Formula & Symmetry & System & Theory & ΔEf [eV] \\
\hline
tetragonal YScIn2N4 & #139 & neutral vacancy on the Y sublattice, 32-atom simulation cell, with respect to the elemental phases & r2SCAN+D3(BJ)-ATM & 9.8 \\
tetragonal Y8S7 & #139 & neutral vacancy on the Y sublattice (site 3 of 3), 30-atom host supercell, S-rich regime & vdW-DF2 & -3.1 \\